Computed values

According to HSE06 on r²SCAN+rVV10 geometries, 2H-MoTe2 (P63/mmc) with P on 6.25% of the Te sites (1.6×10²¹ cm⁻³) (bulk layered crystal, periodic array of neutral dopants, at the undoped r2SCAN+rVV10 lattice, no spin-orbit coupling) (remark: not checked against measurements; its carriers are neither clearly free nor bound) has an energy of the conduction valley at K relative to the band edge (undoped host) of 0.175 eV, a change on doping in the energy of the conduction valley at K relative to the band edge of -0.142 eV and a depth of the valence valley at K below the valence band edge (undoped host) of 0.054 eV.
At the r²SCAN+rVV10 level, an isolated Cu adatom on Ta(110) under 3% biaxial tensile strain (remark: this method missed its lab check on metal adatoms; the program warned about an electronic state) shows an adsorption energy referenced to the isolated gas-phase atom (negative if bound) of -4.072 eV.
At the scalar-relativistic r²SCAN level, an isolated pair of neutral K and Nb atoms (lowest electronic state found, head-on collision, by centre-of-mass energy) (remark: not checked against measurements) shows a minimum interatomic separation R_min in a collision at 1 eV of 2.159 Å, a minimum interatomic separation R_min in a collision at 3 eV of 1.944 Å, a minimum interatomic separation R_min in a collision at 10 eV of 1.643 Å, a minimum interatomic separation R_min in a collision at 30 eV of 1.365 Å, a minimum interatomic separation R_min in a collision at 100 eV of 1.061 Å and a minimum interatomic separation R_min in a collision at 300 eV of 0.812 Å.
At the r²SCAN ΔSCF on r²SCAN+rVV10 geometries level, an N atom (bonded to C and W; one of 2 alike) of gaseous bis(tert-butylimido)bis(dimethylamido)tungsten (W(NtBu)2(NMe2)2) (isolated molecule) (remark: its lab check passed, but lacked some of these elements) shows a N 1s binding energy (referenced to the vacuum level, calibrated to one measured line) of 402.06 eV, a N 1s binding energy shift relative to N bonded to 3 H in gas-phase NH3 of -3.46 eV, a N 1s CLS in the initial-state approximation, relative to N bonded to 3 H in an isolated NH3 molecule of -0.39 eV and a screening contribution to the N 1s binding energy shift with respect to N bound to 3 H atoms in gaseous NH3 of -3.07 eV.
According to RPBE, Mn at the coincidence interface of Cu(111) with N-terminated TiN(111) (one solute atom per 0.66 nm², matched at 4:3 surface cells, rotated by 30°, TiN strained by -2.4% and -2.4%) (remark: the same calculation in r2SCAN missed its lab check; an idealized interface, with no sites tried inside the TiN) has a Rice-Wang strengthening energy per solute atom (positive = strengthening, negative = embrittling), solute remaining on the TiN surface of -0.33 eV.
At the optB88-vdW//rev-vdW-DF2 level, the reaction Ir(acac)3* → Ir(acac)2* + acac* on Ir(111) precovered with 3.7 NH per nm² (1.61 nm² cell, acac: acetylacetonate) (remark: the same calculation in rev-vdW-DF2 missed its lab check on clean surfaces' barriers; the search may have missed a lower arrangement of the layer) shows an intrinsic activation energy of the surface step, from the adsorbed reactant of 1.73 eV and a saddle-point energy with respect to the gaseous reactant of 0.25 eV.
According to PBE0-D3(BJ)//ωB97X-D3(BJ), the gas-phase ion-pair formation e⁻ + MgH(NEtMe) → Mg(NEtMe)⁺ (rearranged) + H⁻ + e⁻ (remark: not checked against measurements) has a thermochemical onset at 0 K of 8.92 eV.
According to r²SCAN+rVV10, SrTiO3 with the perovskite structure ((111) film at -2% biaxial strain, space group P-1) (remark: not checked against measurements) has a normalised weight w_O at the valence band edge of 0.97 and a fractional contribution of titanium to the conduction band edge of 0.93.